amorphous Si3N4 with 4.3 NH2 and 4.3 NH per nm², reaction N-H* + Hf(NMe2)4 → N-Hf(NMe2)3* + HNMe2 (Hf(NMe2)4 = tetrakis(dimethylamido)hafnium) at a full inhibitor layer of hexafluoroacetylacetone (enol) (bound by Hhfac + NH2* → C5HO2F6* + NH3; 1.7 per nm²), 1.16 nm² cell | r2SCAN+rVV10 (remark: one patch of a glass that a learned potential made; the slab has a lower form) | shortest of 4 reacting H–N distances in the TS geometry: 1.02 angstrom | longest reacting H–N bond distance in the transition-state structure, of 4: 3.30 angstrom | shorter of the two Hf-N distances involved in the reaction at the transition state: 2.23 angstrom | longer reacting Hf-N distance at the transition state: 2.68 angstrom
a-SiO2 slab with 4.1 surface OH per nm², reaction O-H* + Hf(NEtMe)4 → O-Hf(NEtMe)3* + HNEtMe (Hf(NEtMe)4 = tetrakis(ethylmethylamido)hafnium) at a full inhibitor layer of (dimethylamino)trimethylsilane (bound by SiMe3(NMe2) + H* → SiC3H9* + C2H7N; 2.8 per nm²), 1.45 nm² cell | r2SCAN+rVV10 (remark: an unconfirmed saddle; one patch of a glass that a learned potential made; the slab has a lower form) | interatomic distance between the reacting hydrogen and nitrogen atoms at the transition state: 1.03 angstrom | interatomic distance between the reacting hafnium and oxygen atoms at the transition state: 2.93 angstrom | interatomic distance between the reacting oxygen and hydrogen atoms at the transition state: 2.07 angstrom | interatomic distance between the reacting hafnium and nitrogen atoms at the transition state: 2.33 angstrom